Relaxed structures from a DFT study of interstitial Zn in InAl3As4 (P-43m)

They can include metastable forms and reference structures, such as a clean host or a free molecule. Learned potentials proposed many of the starting structures, and made any amorphous part.

A periodic cell (Al18As24In6Zn, charge +2), relaxed in r2SCAN with forces of up to 0.14 eV/Å left:
49
Lattice="-5.7807 -5.7807 5.7807 -5.7807 5.7807 5.7807 -5.7807 0 -11.5614" pbc="T T T"
As -7.311 1.481 -7.303
Al -8.654 -2.906 -5.862
In -5.686 0.057 -5.889
Al -8.675 2.868 -5.795
As -10.101 -4.35 -4.353
As -7.224 -1.483 -4.322
As -10.055 1.482 -4.309
As -13.066 4.245 -4.269
Al -11.633 -2.906 -2.919
Zn -8.686 -2.946 -2.916
Al -8.656 0.05 -2.903
Al -2.864 -0.015 -2.901
Al -11.535 2.87 -2.927
Al -5.764 2.866 -2.892
As -13.043 1.486 -1.554
As -10.087 -1.488 -1.481
As -4.234 -1.504 -1.501
As -7.251 1.487 -1.507
As -10.031 4.225 -1.525
In -5.753 -0.017 -0.007
Al -8.63 2.871 -0.018
Al -8.646 -2.904 0.055
In -11.621 0.069 0.071
As -10.044 -4.302 1.514
As -13.045 -1.559 1.483
As -7.254 -1.51 1.499
As -9.998 1.489 1.49
As -4.263 1.491 1.488
As -7.282 4.25 1.504
Al -5.759 -2.904 2.871
Al -14.428 -0.077 2.864
Al -8.629 -0.013 2.884
Al -2.895 -0.017 2.859
Al -11.459 2.887 2.886
Al -5.762 2.862 2.871
As -7.282 -4.262 4.244
As -10.017 -1.536 4.23
As -4.266 -1.514 4.249
As -12.995 1.449 4.3
As -7.262 1.495 4.258
In -5.879 5.654 5.649
In -5.773 -0.02 5.747
Al -8.666 -2.915 5.771
Al -8.642 2.865 5.759
In -11.442 -0.121 5.85
As -7.288 -1.508 7.247
As -10.03 1.51 7.273
Al -8.66 -0.014 8.642
As -10.018 -1.534 10.019

A periodic cell (Al18As24In6Zn), relaxed in r2SCAN:
49
Lattice="-5.7807 -5.7807 5.7807 -5.7807 5.7807 5.7807 -5.7807 0 -11.5614" pbc="T T T"
As -7.313 1.521 -7.28
Al -8.71 -2.853 -5.766
In -5.775 0.053 -5.795
Al -8.693 2.886 -5.764
As -10.14 -4.279 -4.281
As -7.281 -1.422 -4.278
As -10.097 1.529 -4.259
Al -11.621 -2.896 -2.913
Al -2.896 0.029 -2.866
Al -8.662 0.067 -2.904
Al -11.594 2.899 -2.876
Al -5.802 2.888 -2.875
Al -5.796 -2.854 -2.846
As -9.953 -1.613 -1.607
As -4.276 -1.47 -1.477
As -13.067 1.491 -1.501
As -7.308 1.531 -1.47
As -10.083 4.258 -1.479
As -7.287 -4.281 -1.418
In -11.412 -0.139 -0.151
In -5.791 0.027 0.017
In -0.046 -0.02 -0.009
Al -8.685 2.903 0.035
Al -8.65 -2.9 0.06
Zn -12.968 1.384 1.408
As -10.068 -4.262 1.526
As -13.058 -1.51 1.491
As -7.287 -1.471 1.53
As -1.539 -1.491 1.529
As -10.062 1.492 1.511
As -4.294 1.535 1.516
As -7.308 4.292 1.537
Al -5.798 -2.863 2.909
Al -14.503 0.011 2.938
Al -8.676 0.011 2.922
Al -2.918 0.028 2.893
Al -5.805 2.904 2.909
As -7.299 -4.25 4.293
As -10.069 -1.5 4.286
As -4.3 -1.469 4.277
As -7.313 1.532 4.301
As -4.295 4.276 4.288
Al -8.687 -2.869 5.794
In -11.551 -0.019 5.824
In -5.806 0.022 5.787
Al -8.696 2.914 5.809
As -7.317 -1.47 7.292
As -10.078 1.528 7.312
Al -8.705 0.011 8.683

A periodic cell (Al18As24In6Zn, charge +1, atomic moments summing to 0.5 μB), relaxed in r2SCAN:
49
Lattice="-5.7807 -5.7807 5.7807 -5.7807 5.7807 5.7807 -5.7807 0 -11.5614" pbc="T T T"
As -7.289 1.487 -7.291
Al -8.668 -2.826 -5.785
In -5.769 0.004 -5.783
Al -8.67 2.847 -5.785
As -10.088 -4.24 -4.264
As -7.265 -1.497 -4.274
As -10.053 1.484 -4.28
Al -5.767 -2.879 -2.887
Al -11.626 -2.832 -2.851
Al -8.654 -0.002 -2.899
Al -2.885 -0.012 -2.894
Al -11.496 2.944 -2.935
Al -5.709 2.819 -2.841
As -7.261 -4.262 -1.507
As -10.022 -1.532 -1.528
As -4.272 -1.498 -1.506
As -13.03 1.533 -1.522
As -7.289 1.498 -1.505
As -10.035 4.291 -1.505
Al -8.649 -2.899 0.004
Zn -14.453 -0.016 0.002
In -11.444 -0.002 0.002
In -5.778 -0.001 -0.003
In -0.113 0.001 -0.002
Al -8.656 2.893 -0.008
As -10.028 -4.293 1.492
As -13.02 -1.536 1.523
As -7.287 -1.498 1.499
As -1.538 -1.531 1.524
As -10.03 1.535 1.524
As -4.272 1.5 1.5
As -7.289 4.275 1.491
Al -5.848 2.823 2.835
Al -5.794 -2.88 2.88
Al -14.433 0.016 2.921
Al -8.673 -0.009 2.887
Al -2.908 -0.002 2.892
As -7.31 -4.248 4.252
As -10.048 -1.507 4.281
As -4.294 -1.5 4.266
As -7.311 1.492 4.282
As -4.318 4.248 4.252
Al -8.684 -2.888 5.783
In -11.559 -0.008 5.776
In -5.792 0.002 5.773
Al -8.692 2.883 5.772
As -7.305 -1.49 7.279
As -10.079 1.518 7.282
Al -8.687 0.015 8.633

A periodic cell (Al18As24In6Zn, charge +2), relaxed in r2SCAN with forces of up to 0.12 eV/Å left:
49
Lattice="-5.7807 -5.7807 5.7807 -5.7807 5.7807 5.7807 -5.7807 0 -11.5614" pbc="T T T"
As -7.271 1.476 -7.268
Al -8.564 -2.901 -5.798
In -5.741 -0.016 -5.772
Al -8.652 2.884 -5.793
As -10.046 -4.285 -4.306
As -7.26 -1.504 -4.28
As -10.022 1.512 -4.274
Al -2.928 -0.059 -2.946
Al -8.653 -0.011 -2.905
Al -11.536 2.887 -2.902
Al -5.782 2.872 -2.911
Al -11.543 -2.907 -2.824
As -7.286 -4.266 -1.55
As -10.029 -1.506 -1.519
As -4.281 -1.519 -1.516
As -13.021 1.482 -1.534
As -7.289 1.504 -1.534
As -10.051 4.269 -1.522
Al -8.66 -2.909 -0.027
In -11.53 -0.016 -0.009
In -5.81 -0.02 -0.046
Al -8.664 2.877 -0.025
As -10.035 -4.269 1.499
As -13.047 -1.517 1.47
As -7.299 -1.508 1.472
As -10.041 1.499 1.478
As -4.314 1.474 1.485
As -7.282 4.267 1.475
Al -5.776 -2.904 2.776
Al -2.843 0.06 2.831
Al -14.395 -0.062 2.906
Al -8.679 -0.013 2.856
Al -11.54 2.873 2.857
Al -5.79 2.888 2.852
As -10.071 -1.505 4.234
As -4.259 -1.526 4.247
As -7.312 1.515 4.221
As -7.29 -4.281 4.259
In -11.591 -0.021 5.728
Al -8.684 2.878 5.748
Al -8.769 -2.902 5.759
Zn -5.767 -2.877 5.763
In -5.784 0.125 5.757
In -5.78 5.645 5.755
As -10.06 1.467 7.22
As -7.293 -1.527 7.273
As -7.314 4.232 7.297
Al -8.693 0.05 8.679
As -10.018 -1.545 9.999

A periodic cell (Al18As24In6Zn, charge +1, atomic moments summing to 0.5 μB), relaxed in r2SCAN:
49
Lattice="-5.7807 -5.7807 5.7807 -5.7807 5.7807 5.7807 -5.7807 0 -11.5614" pbc="T T T"
As -7.308 -1.492 -10.024
As -7.305 1.522 -7.27
Al -8.758 -2.811 -5.814
In -5.78 0.042 -5.782
Al -8.699 2.906 -5.775
As -10.098 -4.287 -4.286
As -7.282 -1.472 -4.28
As -10.082 1.525 -4.265
Al -11.608 -2.898 -2.909
Al -2.889 0.035 -2.87
Al -8.663 0.05 -2.904
Al -11.589 2.893 -2.876
Al -5.746 -2.814 -2.806
As -9.963 -1.599 -1.602
As -7.276 -4.288 -1.463
As -4.253 -1.45 -1.453
As -13.08 1.497 -1.47
As -7.304 1.527 -1.485
As -10.102 4.245 -1.459
In -11.419 -0.142 -0.145
Al -8.656 -2.9 0.04
In -5.795 0.034 0.024
Al -8.682 2.898 0.03
Zn -12.973 1.401 1.41
As -10.07 -4.259 1.524
As -13.069 -1.477 1.504
As -7.299 -1.478 1.514
As -10.089 1.496 1.516
As -4.293 1.535 1.517
As -7.312 4.292 1.528
Al -11.57 -2.874 2.916
Al -5.809 -2.874 2.897
Al -8.687 0 2.921
Al -2.909 0.036 2.89
Al -5.808 2.899 2.902
Al -14.534 -0.03 2.971
As -7.293 -4.251 4.3
As -10.059 -1.505 4.292
As -4.326 -1.447 4.253
As -7.32 1.53 4.288
As -4.299 4.272 4.28
Al -8.681 -2.875 5.801
In -11.543 -0.027 5.816
In -5.817 0.033 5.789
Al -8.682 2.903 5.815
In -5.816 5.753 5.767
As -7.304 -1.475 7.299
As -10.075 1.523 7.31
Al -8.709 0.001 8.69

A periodic cell (Al18As24In6Zn, charge +1, atomic moments summing to 0.5 μB), relaxed in r2SCAN with forces of up to 0.13 eV/Å left:
49
Lattice="-5.7807 -5.7807 5.7807 -5.7807 5.7807 5.7807 -5.7807 0 -11.5614" pbc="T T T"
As -7.302 -1.501 -10.009
Al -8.689 0.015 -8.646
As -7.305 1.51 -7.253
Al -8.72 -2.869 -5.777
In -5.79 0.031 -5.759
Al -8.701 2.894 -5.763
As -10.101 -4.305 -4.256
As -13.082 -1.49 -4.253
As -10.078 1.509 -4.253
As -7.279 -1.487 -4.248
Al -11.607 -2.906 -2.888
Al -8.669 0.036 -2.88
Al -2.879 0.033 -2.86
Al -11.593 2.872 -2.871
Al -5.708 -2.783 -2.771
Al -5.793 2.892 -2.85
As -9.984 -1.591 -1.567
As -7.276 -4.298 -1.458
As -13.085 1.481 -1.481
As -7.307 1.514 -1.464
As -4.228 -1.439 -1.414
As -10.121 4.218 -1.43
In -11.467 -0.127 -0.129
Al -8.666 -2.9 0.051
In -5.796 0.033 0.051
Al -8.685 2.884 0.052
As -10.07 -4.27 1.535
As -13.079 -1.494 1.528
As -7.293 -1.492 1.529
As -10.093 1.484 1.541
As -4.287 1.523 1.542
As -7.311 4.281 1.542
Zn -12.926 1.388 1.58
Al -5.794 -2.882 2.917
Al -8.687 -0.017 2.938
Al -5.804 2.89 2.919
Al -14.567 -0.067 2.994
As -7.285 -4.258 4.312
As -10.058 -1.525 4.308
As -4.299 -1.483 4.289
As -7.312 1.51 4.301
As -4.298 4.265 4.294
Al -8.677 -2.892 5.818
In -11.542 -0.042 5.822
In -5.804 0.009 5.799
Al -8.667 2.887 5.835
In -5.814 5.746 5.783
As -10.076 1.512 7.314
Al -8.71 -0.014 8.691

A periodic cell (Al18As24In6Zn), relaxed in r2SCAN with forces of up to 0.22 eV/Å left:
49
Lattice="-5.7807 -5.7807 5.7807 -5.7807 5.7807 5.7807 -5.7807 0 -11.5614" pbc="T T T"
Al -8.673 -0.063 -8.63
As -7.3 1.475 -7.253
As -10.065 -1.542 -7.239
As -10.045 4.226 -7.187
In -11.555 -0.023 -5.752
In -5.789 -0.022 -5.762
Al -8.679 -2.905 -5.729
Al -8.662 2.838 -5.704
In -11.551 5.731 -5.719
As -10.061 -4.3 -4.24
As -13.031 -1.544 -4.244
As -7.297 -1.505 -4.249
As -10.068 1.467 -4.224
As -13.066 4.237 -4.242
Al -5.797 -2.897 -2.882
Al -2.925 -0.039 -2.89
Al -11.562 2.868 -2.856
Al -5.804 2.851 -2.851
Al -11.55 -2.931 -2.837
Al -14.45 0.006 -2.825
Al -8.683 -0.026 -2.843
As -7.338 -4.244 -1.511
As -10.075 -1.52 -1.459
As -4.288 -1.534 -1.492
As -13.065 1.51 -1.45
As -7.303 1.47 -1.455
As -10.066 4.252 -1.477
Al -8.703 -2.902 0.044
In -5.804 -0.073 0.023
In -11.589 -0.027 0.039
Al -8.714 2.845 0.026
As -10.083 -4.296 1.533
As -7.314 -1.533 1.549
As -4.271 1.406 1.516
As -10.088 1.47 1.541
As -7.347 4.241 1.514
As -13.074 -1.53 1.56
Al -5.777 -2.894 2.908
Al -14.47 -0.02 2.92
Al -8.692 -0.027 2.919
Al -5.816 2.854 2.943
As -7.235 -4.378 4.248
As -10.058 -1.544 4.284
As -7.314 1.457 4.322
Al -8.594 -3.008 5.727
In -11.648 0.03 5.749
Al -8.678 2.89 5.802
Zn -10.038 -1.575 7.262
As -10.069 1.519 7.292

A periodic cell (Al18As24In6Zn, charge +2), relaxed in r2SCAN with forces of up to 0.14 eV/Å left:
49
Lattice="-5.7807 -5.7807 5.7807 -5.7807 5.7807 5.7807 -5.7807 0 -11.5614" pbc="T T T"
As -10.06 -1.47 -7.275
As -7.302 1.546 -7.28
Al -8.696 -2.857 -5.772
In -11.545 0.026 -5.766
In -5.821 0.036 -5.781
Al -8.736 2.897 -5.827
As -10.1 -4.234 -4.29
As -7.316 -1.463 -4.281
As -13.069 -1.444 -4.26
As -10.062 1.555 -4.26
Al -11.591 -2.864 -2.892
Al -5.799 -2.761 -2.875
Al -8.683 0.04 -2.898
Al -2.915 0.038 -2.861
Al -5.797 2.834 -2.881
Al -11.592 2.928 -2.903
As -7.307 -4.252 -1.492
As -10.039 -1.505 -1.528
As -4.277 -1.467 -1.473
As -7.306 1.508 -1.475
As -13.097 1.559 -1.509
As -10.107 4.301 -1.491
In -11.569 0.021 -0.129
Al -8.654 2.967 -0.05
In -5.767 0.04 0.025
In -0.043 0.029 0.008
Al -8.71 -2.824 0.06
As -10.066 -4.272 1.497
As -13.081 -1.468 1.531
As -7.266 -1.478 1.509
As -1.532 -1.466 1.515
As -10.057 1.534 1.522
As -4.29 1.55 1.526
As -7.335 4.276 1.549
Al -5.788 -2.853 2.925
Al -14.574 0.041 2.896
Al -8.574 0.035 2.914
Al -2.906 0.034 2.903
Zn -11.556 0.062 2.874
Al -5.787 2.915 2.918
As -7.312 -4.232 4.283
As -10.073 -1.472 4.276
As -7.273 1.545 4.318
Al -8.635 -2.885 5.848
Al -8.678 2.922 5.799
In -11.577 0.019 5.927
As -10.057 1.559 7.318
Al -8.687 0.033 8.685
As -10.085 -1.448 10.064

A periodic cell (Al18As24In6Zn, charge +1, atomic moments summing to 0.5 μB), relaxed in r2SCAN:
49
Lattice="-5.7807 -5.7807 5.7807 -5.7807 5.7807 5.7807 -5.7807 0 -11.5614" pbc="T T T"
As -7.28 -1.501 -10.051
As -7.276 1.473 -7.258
In -5.626 -0.168 -5.921
Al -8.675 -2.907 -5.781
Al -8.743 2.948 -5.833
Zn -7.176 1.411 -4.38
As -10.059 -4.286 -4.271
As -13.062 -1.518 -4.252
As -7.267 -1.512 -4.284
As -10.073 1.47 -4.297
Al -11.564 -2.913 -2.883
Al -2.884 -0.024 -2.868
Al -11.583 2.858 -2.916
Al -8.721 -0.054 -2.826
As -9.946 4.161 -1.604
As -7.28 -4.283 -1.492
As -10.072 -1.56 -1.471
As -4.255 -1.533 -1.499
As -13.06 1.494 -1.498
As -7.252 1.469 -1.47
Al -8.656 -2.908 0.022
In -5.739 -0.052 0.024
In -11.535 0.013 -0.011
In -0.016 0.009 0.001
Al -8.636 2.856 0.032
As -10.066 -4.308 1.507
As -13.038 -1.503 1.492
As -7.285 -1.515 1.52
As -10.047 1.494 1.515
As -4.27 1.498 1.52
As -7.279 4.278 1.505
Al -5.781 -2.907 2.894
Al -14.421 0.02 2.871
Al -8.643 0.01 2.901
Al -2.904 -0.025 2.901
Al -11.547 2.877 2.907
Al -5.786 2.883 2.884
Al -11.496 -2.839 2.975
As -7.296 -4.276 4.278
As -10.006 -1.472 4.324
As -4.272 -1.535 4.273
As -7.267 1.505 4.289
Al -8.657 -2.904 5.808
In -5.791 -0.053 5.757
In -11.553 0.008 5.8
Al -8.655 2.881 5.792
As -10.047 1.511 7.288
Al -8.663 0.012 8.659
As -10.088 -1.466 10.019

A periodic cell (Al18As24In6Zn, charge +1, atomic moments summing to 0.5 μB), relaxed in r2SCAN with forces of up to 0.14 eV/Å left:
49
Lattice="-5.7807 -5.7807 5.7807 -5.7807 5.7807 5.7807 -5.7807 0 -11.5614" pbc="T T T"
As -7.32 1.502 -7.291
In -5.799 0.011 -5.794
Al -8.705 2.878 -5.772
Al -8.616 -2.798 -5.705
As -10.094 -4.32 -4.312
As -10.095 1.486 -4.276
As -7.262 -1.459 -4.219
Al -11.579 -2.92 -2.898
Al -8.706 0.01 -2.867
Al -2.951 -0.031 -2.911
Al -11.573 2.856 -2.867
Al -5.812 2.863 -2.886
As -7.331 -4.29 -1.52
As -10.079 -1.53 -1.521
As -4.314 -1.518 -1.493
As -13.083 1.459 -1.481
As -7.322 1.502 -1.491
As -10.097 4.267 -1.505
Zn -15.811 1.306 -1.305
Al -8.698 -2.905 -0.005
In -11.579 -0.068 0.024
In -5.827 -0.014 -0.001
Al -8.72 2.873 -0.001
In -0.245 -0.151 0.118
As -10.085 -4.28 1.498
As -13.098 -1.543 1.513
As -7.323 -1.516 1.502
As -10.099 1.484 1.497
As -4.323 1.495 1.502
As -7.346 4.253 1.501
As -1.651 -1.627 1.611
Al -5.829 -2.912 2.877
Al -14.476 -0.037 2.879
Al -8.711 -0.013 2.882
Al -2.956 0.02 2.916
Al -11.578 2.865 2.908
Al -5.833 2.882 2.875
As -7.347 -4.322 4.28
As -10.094 -1.518 4.263
As -4.313 -1.509 4.297
As -7.322 1.49 4.27
As -4.327 4.278 4.286
Al -8.738 -2.917 5.761
In -11.643 -0.055 5.751
In -5.827 0.007 5.782
Al -8.741 2.839 5.758
As -7.283 -1.582 7.233
As -10.114 1.447 7.249
Al -8.642 -0.085 8.562

A periodic cell (Al18As24In6Zn, charge +2), relaxed in r2SCAN:
49
Lattice="-5.7807 -5.7807 5.7807 -5.7807 5.7807 5.7807 -5.7807 0 -11.5614" pbc="T T T"
As -7.279 1.472 -7.298
Al -8.668 -2.801 -5.784
In -5.771 0.002 -5.77
Al -8.669 2.808 -5.784
As -10.058 -4.277 -4.281
As -7.263 -1.5 -4.266
As -10.064 1.471 -4.272
Al -11.621 -2.855 -2.861
Al -8.644 0.004 -2.896
Al -2.909 -0.002 -2.89
Al -11.502 2.922 -2.925
Al -5.713 2.85 -2.852
As -7.265 -4.265 -1.498
As -10.014 -1.544 -1.55
As -4.283 -1.495 -1.504
As -13.063 1.497 -1.503
As -7.282 1.522 -1.518
As -10.055 4.263 -1.479
Al -8.646 -2.891 0.005
Zn -14.454 -0.01 0.002
In -11.411 -0.009 -0.009
In -5.781 0.014 -0.003
In -0.142 -0.01 0.005
Al -8.645 2.891 0.005
As -10.042 -4.271 1.485
As -13.059 -1.503 1.497
As -7.278 -1.497 1.498
As -10.022 1.527 1.525
As -4.279 1.523 1.511
As -7.294 4.298 1.505
Al -5.846 2.853 2.848
Al -5.79 -2.89 2.879
Al -8.65 -0.002 2.885
Al -2.917 0.005 2.887
Al -11.55 2.892 2.896
Al -14.446 0.005 2.974
As -7.317 -4.256 4.253
As -10.049 -1.481 4.27
As -4.292 -1.502 4.257
As -7.298 1.51 4.288
Al -8.697 -2.889 5.769
In -11.56 -0.007 5.78
In -5.787 -0.001 5.758
Al -8.695 2.89 5.768
As -7.285 -1.516 7.251
As -10.073 1.517 7.273
As -7.324 4.236 7.324
Al -8.674 0.004 8.58
As -10.056 -1.503 10.056

A periodic cell (Al36As48In12Zn, charge +2), relaxed in r2SCAN:
97
Lattice="5.7807 11.5614 5.7807 5.7807 5.7807 -11.5614 -5.7807 11.5614 -5.7807" pbc="T T T"
Zn 2.869 20.196 -14.455
As 4.259 13.067 -13.079
As 4.282 24.644 -13.057
As 1.482 15.82 -13.049
As 4.316 18.802 -13.024
Al 2.883 14.43 -11.563
In -0.016 17.341 -11.555
In 5.878 17.246 -11.461
Al 2.894 20.225 -11.467
As 4.258 10.067 -10.081
As 1.503 13.059 -10.056
As 7.272 13.078 -10.068
As -1.512 15.829 -10.062
As 4.261 15.813 -10.05
As 1.493 18.827 -10.034
As 7.297 18.87 -10.042
As 4.293 21.627 -10.043
As 7.292 24.624 -10.048
Al 5.685 8.665 -8.678
Al 2.871 11.546 -8.674
Al 8.67 11.64 -8.669
Al -0.005 14.445 -8.69
Al 5.786 14.45 -8.657
Al 2.898 17.332 -8.661
Al 8.666 17.327 -8.674
Al 0.005 20.235 -8.661
Al 2.887 23.102 -8.652
Al 8.668 23.103 -8.672
Al 5.778 25.991 -8.67
Al 5.773 20.227 -8.65
As 4.248 7.273 -7.282
As 1.497 10.047 -7.29
As -1.503 13.053 -7.311
As 4.252 13.072 -7.308
As 1.504 15.814 -7.294
As 7.279 15.841 -7.281
As 4.261 18.845 -7.286
As 10.032 18.875 -7.309
As 1.5 21.607 -7.273
As 7.277 21.616 -7.284
As 4.261 24.627 -7.295
As 7.246 10.088 -7.246
Al -2.898 14.444 -5.87
In 11.447 17.241 -5.891
In 0.086 17.431 -5.868
Al 2.87 8.665 -5.783
In 0.006 11.562 -5.794
Al 8.654 14.449 -5.782
Al 2.896 14.456 -5.773
In 5.774 17.346 -5.781
Al 2.896 20.232 -5.776
Al 8.643 20.226 -5.777
In 5.77 23.125 -5.786
In 5.686 11.654 -5.688
As 1.504 7.279 -4.275
As -1.488 10.04 -4.298
As 4.264 10.033 -4.272
As -4.325 13.012 -4.324
As 1.527 13.047 -4.284
As 7.304 13.065 -4.256
As 4.286 15.827 -4.28
As 10.04 15.819 -4.26
As -1.47 15.864 -4.308
As 1.521 18.846 -4.254
As 7.279 18.844 -4.271
As 4.279 21.615 -4.279
Al 2.885 5.765 -2.907
Al -0.005 8.649 -2.894
Al -2.891 11.46 -2.89
Al 2.898 11.551 -2.878
Al 0.091 14.443 -2.883
Al 5.783 14.453 -2.881
Al 2.907 17.322 -2.891
Al 8.647 17.332 -2.892
Al -0.004 20.23 -2.904
Al 5.773 20.226 -2.892
Al 2.887 23.113 -2.911
As 1.482 4.284 -1.519
As 4.251 7.289 -1.525
As 1.509 10.032 -1.516
As 4.274 13.064 -1.516
As 1.519 15.846 -1.486
As 7.281 15.834 -1.499
As 4.265 18.846 -1.515
As 1.519 21.6 -1.518
In -0.012 5.792 -0.012
Al 2.902 8.668 0.008
In 5.78 11.565 -0.003
Al 2.909 14.445 -0.004
Al 8.666 14.444 -0.004
In 5.774 17.344 -0.007
In 0.005 17.351 0.006
Al 2.889 20.211 0.001
As 4.279 10.06 1.5
As 7.288 13.063 1.503
As 4.275 15.835 1.498
Al 5.782 14.447 2.866

A periodic cell (Al36As48In12Zn), relaxed in r2SCAN:
97
Lattice="5.7807 11.5614 5.7807 5.7807 5.7807 -11.5614 -5.7807 11.5614 -5.7807" pbc="T T T"
As 1.451 18.838 -15.83
Al 2.882 17.315 -14.436
As 1.513 15.789 -13.066
As 4.268 18.848 -13.009
Al 2.916 14.419 -11.57
In 0.028 17.321 -11.569
Al 2.894 20.228 -11.523
As 4.307 10.043 -10.107
As 1.533 13.043 -10.07
As -1.48 15.818 -10.076
As 4.293 15.812 -10.074
As 4.3 21.617 -10.057
As 1.513 18.827 -10.048
Al 5.758 8.661 -8.673
Al 2.951 11.546 -8.729
Al 0.025 14.428 -8.7
Al 5.79 14.427 -8.693
Al 2.909 17.312 -8.688
Al 0.009 20.212 -8.683
Al 5.802 20.211 -8.688
Al 2.902 23.102 -8.679
Al 5.792 25.981 -8.683
As 1.641 9.919 -7.416
As 4.289 7.241 -7.299
As 7.307 10.028 -7.303
As -1.467 13.026 -7.331
As 4.292 13.046 -7.31
As 1.517 15.817 -7.3
As 7.301 15.802 -7.308
As 4.288 18.83 -7.314
As 1.517 21.597 -7.298
As 7.303 21.598 -7.302
As 4.281 24.611 -7.301
In 0.171 11.394 -5.953
Al 2.946 8.606 -5.777
In 5.805 11.538 -5.808
Al 2.918 14.427 -5.804
Al 8.678 14.425 -5.785
Al -2.89 14.453 -5.782
In 5.797 17.314 -5.818
In 0.028 17.354 -5.805
Al 2.911 20.209 -5.801
Al 8.691 20.206 -5.807
In 5.802 23.111 -5.8
Al 2.909 25.991 -5.788
Zn -1.376 12.917 -4.4
As 1.528 7.261 -4.29
As -1.461 10.015 -4.322
As 4.301 10.036 -4.3
As 1.549 13.02 -4.315
As 7.294 13.041 -4.285
As 4.301 15.811 -4.302
As 10.074 15.802 -4.294
As -1.495 15.898 -4.279
As 1.54 18.833 -4.285
As 7.318 18.799 -4.315
As 4.305 21.59 -4.305
Al 5.8 20.168 -2.953
Al 2.916 5.753 -2.914
Al 0.022 8.638 -2.908
Al 2.917 11.524 -2.906
Al 5.797 14.429 -2.904
Al 0.011 14.451 -2.885
Al 2.918 17.311 -2.913
Al 8.692 17.3 -2.91
Al 0.023 20.212 -2.907
Al 2.912 23.085 -2.918
As 1.525 4.256 -1.541
As -1.494 7.269 -1.527
As 4.281 7.273 -1.531
As 1.515 10.035 -1.519
As 4.284 13.05 -1.528
As 1.535 15.827 -1.512
As 7.303 15.812 -1.516
As 4.294 18.828 -1.538
As -1.492 18.851 -1.514
As 1.522 21.599 -1.515
In 0.035 5.77 -0.033
Al 2.907 8.651 -0.016
In 0.024 11.543 0.004
In 5.796 11.548 -0.016
Al 2.913 14.431 -0.013
In 0.014 17.334 -0.016
In 5.8 17.326 -0.022
Al 2.908 20.196 -0.022
As 1.516 7.281 1.488
As 4.299 10.033 1.484
As 7.307 13.045 1.496
As 1.537 13.05 1.496
As 4.299 15.818 1.483
As 1.525 18.828 1.495
Al 2.895 5.798 2.89
Al 2.907 11.527 2.872
Al 5.798 14.429 2.867
Al 2.911 17.315 2.872
As 4.284 13.048 4.239
In 5.773 11.539 5.758

A periodic cell (Al36As48In12Zn, charge +1, atomic moments summing to 0.5 μB), relaxed in r2SCAN:
97
Lattice="5.7807 11.5614 5.7807 5.7807 5.7807 -11.5614 -5.7807 11.5614 -5.7807" pbc="T T T"
As 1.466 18.875 -15.805
Al 0.001 14.453 -14.442
Al 2.892 17.339 -14.396
As 1.498 15.835 -13.051
As 4.273 18.866 -13.064
As 4.241 24.616 -13.067
Al 2.87 8.686 -11.556
In -0.002 11.582 -11.569
In 5.78 11.575 -11.557
Al -2.885 14.457 -11.564
Al 2.91 14.456 -11.561
In 0.003 17.363 -11.556
In 5.777 17.352 -11.557
Al 2.881 20.238 -11.552
In 5.771 23.127 -11.564
As 4.262 10.074 -10.067
As 1.531 13.069 -10.072
As -1.494 15.842 -10.067
As 4.28 15.843 -10.057
As 7.281 18.857 -10.054
As 4.273 21.621 -10.059
As 1.511 18.852 -10.046
As 7.278 24.621 -10.041
Al 8.65 11.548 -8.673
Al 2.9 11.572 -8.676
Al 0.082 14.509 -8.729
Al 5.782 14.456 -8.672
Al 8.651 17.335 -8.68
Al 2.907 17.352 -8.67
Al 0.003 20.236 -8.669
Al 5.78 20.242 -8.671
Al 2.887 23.117 -8.672
Al 5.706 8.723 -8.613
As 4.249 7.282 -7.276
As 1.535 10.036 -7.305
As 7.272 10.059 -7.273
As -1.462 13.1 -7.322
As 4.272 13.077 -7.293
As 7.278 15.842 -7.282
As 1.529 15.858 -7.281
As 4.274 18.868 -7.289
As 10.017 18.881 -7.316
As 1.502 21.622 -7.282
As 7.277 21.629 -7.285
As 4.264 24.636 -7.296
In -0.002 5.787 -5.774
Al 2.898 8.665 -5.761
Zn -2.887 11.563 -5.781
In 0.124 11.576 -5.785
In 5.778 11.581 -5.775
Al 8.648 14.445 -5.78
Al -2.889 14.498 -5.78
Al 2.91 14.467 -5.782
In 0 17.353 -5.794
In 5.777 17.359 -5.784
In 11.436 17.359 -5.78
Al 2.885 20.236 -5.783
As 1.526 7.271 -4.269
As -1.462 10.033 -4.259
As 4.283 10.061 -4.277
As 7.284 13.072 -4.262
As -1.496 15.848 -4.274
As 4.285 15.847 -4.276
As 10.028 15.818 -4.256
As 1.507 18.847 -4.276
As 7.289 18.852 -4.269
As 4.285 21.619 -4.287
As 1.54 13.097 -4.247
Al 0.002 2.899 -2.893
Al -2.887 5.771 -2.886
Al 2.91 5.77 -2.887
Al 2.909 11.555 -2.88
Al 0 14.461 -2.885
Al 5.779 14.457 -2.885
Al 2.884 17.331 -2.893
Al 8.652 17.337 -2.877
Al -0.067 20.175 -2.936
Al 5.78 20.233 -2.895
Al 2.89 23.122 -2.941
Al 0.068 8.619 -2.841
As 1.499 4.286 -1.507
As -1.509 7.291 -1.514
As 4.27 7.297 -1.512
As 1.513 10.071 -1.492
As 4.271 13.079 -1.505
As 1.501 15.841 -1.499
As 7.276 15.837 -1.493
As 4.275 18.845 -1.521
As 1.462 21.596 -1.52
Al 2.89 8.67 0.002
In 5.78 11.57 -0.006
Al 2.888 14.454 0.005
Al 2.888 20.17 0.003
As 1.507 7.293 1.509
As 4.267 10.068 1.494
As 7.284 13.08 1.503
As 4.277 15.841 1.504
